compound  symmetry  case  method  remark  result
BSi$_{2}$As  I$\bar{4}$2d, no. 122  +1% (100) biaxial strain, out-of-plane dimension fixed  r²SCAN  -  E$_{strain}$ 2.732 meV atom⁻¹; mean biaxial stress (tension positive) 2.641 GPa
In$_{3}$Ga$_{2}$N$_{4}$As  R3m, no. 160  +2.25% axial strain in the [0001] direction  PET-OMAD-S (machine-learned potential)  -  E$_{strain}$ 4.578 meV atom⁻¹; uniaxial tensile stress (negative in compression) 4.088 GPa
PbCdSn2Se4  P2/m  +1.6% biaxial strain in the (001) plane  r²SCAN  -  E$_{strain}$ 3.177 meV atom⁻¹; mean biaxial stress (tension positive) 1.175 GPa
HgMoO$_{4}$  C2/c, no. 15  +2.4% axial strain in the [100] direction  r²SCAN  -  E$_{strain}$ 3.657 meV atom⁻¹; uniaxial tensile stress (negative in compression) 3.663 GPa
BC8 Si  -  -1.5% axial strain in the [001] direction  PBEsol  -  E$_{strain}$ 1.849 meV atom⁻¹; uniaxial tensile stress (negative in compression) -2.249 GPa
SrAl$_{4}$O$_{7}$  C2/c, no. 15  (001) plane strained biaxially by +2%  PBEsol  -  E$_{strain}$ 6.079 meV atom⁻¹; mean biaxial stress (tension positive) 3.612 GPa
NaLi$_{2}$AgI$_{4}$  I$\bar{4}$2m, no. 121  -1.5% axial strain in the [110] direction  PBEsol  -  E$_{strain}$ 0.215 meV atom⁻¹; uniaxial tensile stress (negative in compression) -0.133 GPa
Sr$_{2}$SeH$_{2}$  I4/mmm, no. 139  sheared by +4.5% between the [110] and [001] axes  LDA  -  E$_{strain}$ 2.588 meV atom⁻¹; shearing stress 0.994 GPa
SnSi3  P-4m2  -3% uniaxial strain along [100]  PET-MAD-S 1.6 (machine-learned potential)  -  E$_{strain}$ 7.841 meV atom⁻¹; uniaxial tensile stress (negative in compression) -3.478 GPa
AgGaTe$_{2}$  I$\bar{4}$2d, no. 122  (110) plane strained biaxially by +1.5%  PBEsol  -  E$_{strain}$ 3.374 meV atom⁻¹; mean biaxial stress (tension positive) 1.199 GPa
InGa2P3  P3m1  -0.8% biaxial strain in the (0001) plane  GFN1-xTB (tight binding)  -  E$_{strain}$ 1.338 meV atom⁻¹; mean biaxial stress (tension positive) -1.174 GPa
BaSrCa$_{2}$Sb$_{2}$O  I4mm, no. 107  -3.6% (001) biaxial strain, out-of-plane dimension fixed  rSCAN  -  E$_{strain}$ 33.01 meV atom⁻¹; mean biaxial stress (tension positive) -5.333 GPa
Zr3Ti3Ge2As  P-62m  +2% biaxial strain in the (0001) plane  PBEsol  doubtful  E$_{strain}$ 9.964 meV atom⁻¹
wurtzite GaAs  P63mc  -1.5% biaxial strain in the (11-20) plane  PBEsol  -  E$_{strain}$ 4.938 meV atom⁻¹; mean biaxial stress (tension positive) -2.288 GPa
K$_{3}$ScCl$_{6}$  R$\bar{3}$, no. 148  +0.8% axial strain in the [0001] direction  r²SCAN  -  E$_{strain}$ 0.106 meV atom⁻¹; uniaxial tensile stress (negative in compression) 0.140 GPa
La$_{6}$Cu$_{2}$SiGeSe$_{14}$  P3, no. 143  -2.4% axial strain in the [1$\bar{1}$00] direction  r²SCAN  -  E$_{strain}$ 3.640 meV atom⁻¹; uniaxial tensile stress (negative in compression) -1.880 GPa